First-principles data

| Crystal | Space group | Method | E_f [eV atom⁻¹] |
|---|---|---|---|
| BiBaS3 | Pm-3m, no. 221 | DFT (PBEsol) | -0.84 |
| K5PdAgO2 | P4/mmm | HSE06 hybrid DFT | -0.67 |